{"compound": "orthorhombic Ba3Ti3O8", "space_group": "#63", "system": "NM calculation", "method": "r2SCAN", "volume [Å³/atom]": 14.3}
{"compound": "SiF4", "space_group": "I-43m", "system": "neutral Si vacancy", "method": "r²SCAN+rVV10", "change of the net moment by a vacancy [μB]": 0.00}